Computed values

a shorted capacitor of polar (Pca21) Hf0.5Zr0.5O2 (111) between Rh(111) electrodes (6 cation planes thick, ordered alloy, fcc Rh strained to fit the film, abrupt single-domain model, polarization counted from cubic fluorite, polarized from bottom to top, with one O vacancy just under cation plane 2 from the bottom (by its place in the cubic fluorite), on a site that is threefold in the bulk, one per 45 Å², neutral cell) was studied in r2SCAN+rVV10 (remark: not checked against measurements; the defect is spread over several sites), where its distance from the vacancy to the nearest Zr atom after relaxation equals 2.46 Å, its distance from the vacancy to the nearest O atom after relaxation equals 1.62 Å and its distance from the vacancy to the nearest Hf atom after relaxation equals 2.06 Å.
Within r2SCAN+rVV10, a ferroelectric o-phase (Pca21) Hf0.5Zr0.5O2 (001) layer between two grounded Mo (110) contacts (8 cation planes thick, ordered alloy, bcc Mo strained to fit the film, abrupt single-domain model, polarization counted from cubic fluorite, polarized from bottom to top, with one O vacancy between cation planes 6 and 7 from the bottom, on a site that is fourfold in the bulk, one per 79 Å², neutral cell) (remark: not checked against measurements) is found to have a distance from the vacancy to the nearest Zr atom after relaxation of 2.06 Å, a distance from the vacancy to the nearest O atom after relaxation of 2.26 Å and a distance from the vacancy to the nearest Hf atom after relaxation of 2.15 Å.
a shorted metal-ferroelectric-metal structure of Pca2_1 Hf0.5Zr0.5O2(001) with Ti-terminated TiN(111) as top and bottom electrodes (8 cation planes thick, ordered alloy, rock-salt TiN strained to fit the film, abrupt single-domain model, polarization counted from cubic fluorite, polarized from bottom to top, with one O vacancy between cation planes 1 and 2 from the bottom, on a site that is fourfold in the bulk, one per 79 Å², neutral cell) was studied in r2SCAN+rVV10 (remark: not checked against measurements; the film became distorted at an interface), where its distance from the vacancy to the nearest Zr atom after relaxation equals 2.08 Å, its distance from the vacancy to the nearest O atom after relaxation equals 2.42 Å and its distance from the vacancy to the nearest Hf atom after relaxation equals 2.19 Å.
a ferroelectric o-phase (Pca21) Hf0.5Zr0.5O2 (111) layer between two grounded Ru (0001) contacts (6 cation planes thick, ordered alloy, hcp Ru strained to fit the film, abrupt single-domain model, polarization counted from cubic fluorite, polarized from bottom to top, with one O vacancy just above cation plane 4 from the bottom (by its place in the cubic fluorite), on a site that is threefold in the bulk, one per 45 Å², neutral cell) was studied in r2SCAN+rVV10 (remark: not checked against measurements), where its distance from the vacancy to the nearest Zr atom after relaxation equals 2.08 Å, its distance from the vacancy to the nearest O atom after relaxation equals 2.39 Å and its distance from the vacancy to the nearest Hf atom after relaxation equals 2.21 Å.
a shorted metal-ferroelectric-metal structure of Pca2_1 Hf0.5Zr0.5O2(001) with Ta-terminated TaN(111) as top and bottom electrodes (8 cation planes thick, ordered alloy, rock-salt TaN strained to fit the film, abrupt single-domain model, polarization counted from cubic fluorite, polarized from bottom to top, with one O moved from the film's outermost layer into the electrode at the top interface, one per 79 Å², neutral cell) was studied in r2SCAN+rVV10 (remark: not checked against measurements; an electrode reconstructed; the vacancy moved or changed its form; the defect is spread over several sites), where its distance from the vacancy to the nearest Zr atom after relaxation equals 2.44 Å, its distance from the vacancy to the nearest Ta atom after relaxation equals 2.30 Å, its distance from the vacancy to the nearest O atom after relaxation equals 2.41 Å, its distance from the vacancy to the nearest N atom after relaxation equals 1.08 Å, its distance from the vacancy to the nearest Hf atom after relaxation equals 1.82 Å and its distance from the moved O to the nearest Ta (after relaxation) equals 2.18 Å.
Within r2SCAN+rVV10, a ferroelectric o-phase (Pca21) Hf0.5Zr0.5O2 (001) layer between two grounded Ir (110) contacts (8 cation planes thick, ordered alloy, fcc Ir strained to fit the film, abrupt single-domain model, polarization counted from cubic fluorite, polarized from bottom to top, with one O moved from the film's outermost layer into the electrode at the top interface, one per 79 Å², neutral cell) (remark: not checked against measurements; an electrode reconstructed; the defect is spread over several sites) is found to have a distance from the vacancy to the nearest Zr atom after relaxation of 2.04 Å, a distance from the vacancy to the nearest O atom after relaxation of 2.05 Å, a distance from the vacancy to the nearest Ir atom after relaxation of 1.81 Å, a distance from the vacancy to the nearest Hf atom after relaxation of 1.82 Å and a distance from the moved O to the nearest Ir (after relaxation) of 1.97 Å.